First-principles data

Compound; Case; Method; Remark; Result
bare Ru(0001) surface; ordered monolayer of the phosphonic acid C6H7O3P (R-PO(OH)2 → RPO3* + H2, R = phenyl), 4.54 molecules per nm², 2 per cell; rev-vdW-DF2; not checked against measurements; "monolayer formation energy per molecule from the uncoated substrate and the vapor (negative values favorable) -2.27 eV; reaction energy per unit area relative to the uncoated surface and gas-phase molecules (negative = favorable) -10.3 eV/nm²; substrate work function before coating 5.33 eV"
clean (101) facet of anatase-phase TiO2; ordered monolayer of the sulfonic acid C12H26O3S (R-SO3H → RSO3* + H*, R = dodecyl, H* on a surface anion), 2.58 molecules per nm², 1 per cell; optB88-vdW on rev-vdW-DF2 geometries; not checked against measurements; monolayer formation energy per molecule from the uncoated substrate and the vapor (negative values favorable) -3.33 eV
bare Co(0001) surface; ordered monolayer of the thiol C11H24OS (R-SH → RS* + ½ H2, R = 11-hydroxyundecyl), 3.81 molecules per nm², 1 per cell; r2SCAN+rVV10 on rev-vdW-DF2 geometries; not checked against measurements; "monolayer formation energy per molecule from the uncoated substrate and the vapor (negative values favorable) -2.60 eV; substrate work function before coating 5.12 eV"
bare Ag(111); ordered monolayer of the thiol C6H6S (R-SH → RS* + ½ H2, R = phenyl), 3.97 molecules per nm², 2 per cell; r2SCAN+rVV10 on rev-vdW-DF2 geometries; "not checked against measurements; without the metal adatoms that real thiolates bind"; monolayer formation energy per molecule from the uncoated substrate and the vapor (negative values favorable) -1.18 eV
bare (0001)-oriented α-Al2O3 substrate; ordered monolayer of the phosphonic acid C8H19O3P (R-PO(OH)2 → RPO3H* + H*, R = octyl, H* on a surface anion), 5.11 molecules per nm², 1 per cell; rev-vdW-DF2; "not checked against measurements; protons moved, so the layer isn't quite the equation's product; includes a rearrangement of the surface"; "monolayer formation energy per molecule from the uncoated substrate and the vapor (negative values favorable) -3.95 eV; reaction energy per unit area relative to the uncoated surface and gas-phase molecules (negative = favorable) -20.2 eV/nm²"
bare W(110); ordered monolayer of the alkyne C6H10 (R-C≡CH → RCC* + ½ H2, R = butyl), 4.72 molecules per nm², 1 per cell; optB88-vdW on rev-vdW-DF2 geometries; not checked against measurements; monolayer formation energy per molecule from the uncoated substrate and the vapor (negative values favorable) -3.84 eV
bare Cu(100); ordered monolayer of the alkyne C14H26 (R-C≡CH → RCC* + ½ H2, R = dodecyl), 3.94 molecules per nm², 1 per cell; optB88-vdW on rev-vdW-DF2 geometries; not checked against measurements; monolayer formation energy per molecule from the uncoated substrate and the vapor (negative values favorable) -2.34 eV
bare Ta(110); ordered monolayer of the phosphonic acid C18H39O3P (R-PO(OH)2 → RPO3H* + ½ H2, R = octadecyl), 4.35 molecules per nm², 1 per cell; BEEF-vdW on rev-vdW-DF2 geometries; not checked against measurements; "monolayer formation energy per molecule from the uncoated substrate and the vapor (negative values favorable) -3.90 eV; substrate work function before coating 5.01 eV"
bare Cu2O(111); ordered monolayer of the alcohol C12H26O (R-OH → RO* + H*, R = dodecyl, H* on a surface anion), 3.23 molecules per nm², 1 per cell; BEEF-vdW on rev-vdW-DF2 geometries; "not checked against measurements; a non-stoichiometric surface may be more stable; protons moved, so the layer isn't quite the equation's product; includes a rearrangement of the surface"; monolayer formation energy per molecule from the uncoated substrate and the vapor (negative values favorable) -1.80 eV
α-quartz SiO2(0001) with 9.7 geminal silanols per nm²; ordered monolayer of the aminosilane C15H35NSi (O-H* + R-SiMe2(NMe2) → O-SiMe2R* + HNMe2, R = undecyl), 2.44 molecules per nm², 2 per cell; rev-vdW-DF2; not checked against measurements; "monolayer formation energy per molecule from the uncoated substrate and the vapor (negative values favorable) -1.12 eV; reaction energy per unit area relative to the uncoated surface and gas-phase molecules (negative = favorable) -2.7 eV/nm²"
adsorbate-free monoclinic WO3(001) surface; ordered monolayer of the phosphonic acid C4H11O3P (R-PO(OH)2 → RPO3H* + H*, R = butyl, H* on a surface anion), 3.69 molecules per nm², 2 per cell; optB88-vdW on rev-vdW-DF2 geometries; "not checked against measurements; protons moved, so the layer isn't quite the equation's product"; monolayer formation energy per molecule from the uncoated substrate and the vapor (negative values favorable) -2.46 eV
bare Mo(110) surface; ordered monolayer of the thiol C12H23F3S (R-SH → RS* + ½ H2, R = 12,12,12-trifluorododecyl), 3.58 molecules per nm², 1 per cell; rev-vdW-DF2; not checked against measurements; "monolayer formation energy per molecule from the uncoated substrate and the vapor (negative values favorable) -3.48 eV; reaction energy per unit area relative to the uncoated surface and gas-phase molecules (negative = favorable) -12.5 eV/nm²; substrate work function before coating 4.82 eV"